PBEsol on HSE06 geometries predicts that the model's only Si atom bonded to three Si and one O in the Si in a stack of Si2N2O/Si(001) (remark: atoms' shifts narrowly missed their lab check; one small model of the interface; the frozen core made Si's shifts 12% too large in test molecules) has an initial-state Si 2p binding-energy shift (relative to the mean line inside the Si) of 0.89 eV.